First-principles data

formula; case; theory; remark; result
rock-salt ZnO with 12.5% La substitution and 6.25% compensating cation vacancies (both per cation site); fully relaxed Zn39La6O48 supercell, one special quasi-random structure; r²SCAN+rVV10; -; cell volume normalized per cation site 21.21 Å³
polar orthorhombic (Pca21) Hf0.5Zr0.5O2 with Tb on 18.8% of the cation sites and compensating vacancies on 4.69% of the O sites; fully relaxed Hf13Zr13Tb6O61 supercell, one special quasi-random structure; r²SCAN+rVV10; "the polar phase is strongly distorted; a more distorted form of the stress-free polar phase is lower"; "cell volume normalized per cation site 34.65 Å³; mean anion polar displacement (fluorite reference) 0.184 Å"
antipolar orthorhombic (Pbca) ZrO2 with Y on 6.25% of the cation sites and W on 3.12% of the cation sites; stress-free, one quasi-random Zr29Y2WO64 cell; r²SCAN+rVV10; -; cell volume normalized per cation site 33.84 Å³
wurtzite AlN alloyed with Ga and Lu at 8.33% and 8.33% of the cation sites, respectively; σ = 0, Al40Ga4Lu4N48 SQS (one configuration), homogeneous P reversal, wurtzite → h-BN-like → inverted wurtzite; r²SCAN+rVV10; -; "V/N_cation at the transition state 20.63 Å³; axial ratio c/a at the transition state 1.284; calculated energy gap (at the transition state) 3.26 eV"
polar orthorhombic (Pca21) ZrO2 with Mg on 6.25% of the cation sites and compensating vacancies on 3.12% of the O sites; 0% biaxially strained (001) film, disorder represented by a single Zr30Mg2O62 SQS, concerted polarization flip along the tetragonal pathway; r²SCAN+rVV10; the polar phase is strongly distorted; "V/N_cation at the transition state 33.78 Å³; calculated energy gap (at the transition state) 4.33 eV"
polar orthorhombic (Pca21) HfO2 with Gd on 6.25% of the cation sites and compensating vacancies on 1.56% of the O sites; -3% biaxially strained (001) film, disorder represented by a single Hf30Gd2O63 SQS, concerted polarization flip via Pbcm as the oxygens pass between cations from one side of their plane to the other; r²SCAN+rVV10; 4f levels left out; "V/N_cation at the transition state 32.17 Å³; calculated energy gap (at the transition state) 3.67 eV"
polar orthorhombic (Pca21) HfO2 with Y on 12.5% of the cation sites and compensating vacancies on 3.12% of the O sites; on a (111) polar-phase template at +2% epitaxial strain, in its own energetically favored orientation, one Hf28Y4O62 quasirandom configuration; r²SCAN+rVV10; -; "cell volume normalized per cation site 34.50 Å³; mean biaxial stress (tension positive) 5.6 GPa"
GaN in the flat-layer P6_3/mmc-type hexagonal structure (planarity imposed), with Mg on 16.7% and Zr on 16.7% of cation sites; εxx = εyy = 0% referred to the wurtzite phase's (0001) plane, one SQS realization, Ga32Mg8Zr8N48; r²SCAN+rVV10; -; "cell volume normalized per cation site 22.90 Å³; axial ratio c/a 1.490; mean biaxial stress (tension positive) -18.2 GPa"